First-principles data

the reaction Si2Cl6* → 2 SiCl3* on Si-terminated CoSi2(111) precovered with 3.6 CO per nm², 1.12 nm² cell by optB88-vdW//rev-vdW-DF2 (remark: the same calculation in rev-vdW-DF2 missed its lab check on clean surfaces' barriers; only an estimate, as no saddle converged) => activation energy from the adsorbed reactant 0.99 eV, E_a,app (from the gas-phase reactant) 0.16 eV